1. Zn2SnSiN4 (I-4): GW (G0W0 from r²SCAN) calculated energy band gap 2.96 eV
2. tetragonal As4 Be1 Si2 Zn1 (I-4): DFT (r2SCAN) G-modulus 55.6 GPa, elastic modulus (E) 135 GPa, Poisson's ratio 0.22, crystal density 4.43 g/cm³, bulk modulus B 80.2 GPa, universal anisotropy index A^U 0.38
3. rhombohedral Cu3 Mg2 Rh1 (R-3m): DFT (r2SCAN) N_4d(EF) of Rh in states/(eV·Rh atom) 0.50, N_3d(EF) of Cu in states/(eV·Cu atom) 0.13
4. Tl3SnV2F9 (P-3m1): r²SCAN+U calculated energy band gap 1.22 eV
5. orthorhombic Bi1 Cd1 K2 Sb1 Sr1 (Pmc21): r²SCAN+rVV10 minimum Cd–Sb interatomic distance 2.94 angstrom, minimum Cd–Bi interatomic distance 3.08 angstrom, minimum Sr–Sb interatomic distance 3.35 angstrom, minimum K–Sb interatomic distance 3.37 angstrom
6. elpasolite Rb2KGaF6: DFT (r2SCAN) gallium 4p occupation number per atom 0.6, normalized first moment of the occupied Ga 4p projected density of states about the VBM -2.32 eV, fluorine 2p occupation number per atom 5.7, normalized first moment of the occupied F 2p projected density of states about the VBM -0.90 eV
7. monoclinic C4H14N12O2 (P21/c): r²SCAN+rVV10 shifted to the HSE06 gap long-wavelength refractive index 1.77, optical permittivity ε_opt 3.13, refractive index n (λ = 589 nm) 1.82, Δn(λ → ∞) 0.264, birefringence (λ = 589 nm) 0.336, Abbe's number 18
8. RbSr2NbO5 (Immm): DFT (r2SCAN) formation enthalpy -2.91 eV atom⁻¹
9. monoclinic Rb3CmAt6 (C2): r²SCAN+rVV10 abs(ms) on Cm (SOC) 6.71 μ_B, total spin magnetic moment with spin-orbit coupling 6.86 μB per formula unit
10. trigonal Ag1 Cl6 Cs1 Mo1 (P312): r²SCAN+U+rVV10 fully spin-polarised energy range at the top of the valence band 0.19 eV, opposite-spin CBM relative to the overall CBM 1.70 eV
11. hexagonal Ag3 Mg3 Sn1 (P63/m): DFT (r2SCAN) average Bader volume per Mg atom 7.0 Å³, average Bader volume per Ag atom 24.2 Å³, average Bader volume per Sn atom 42.7 Å³
12. tetragonal Bi3 In5 (I4/mcm): r²SCAN+rVV10 reflectivity (450 nm) 81 %, reflectivity (550 nm) 82 %, reflectivity (633 nm) 83 %, reflectivity (650 nm) 82 %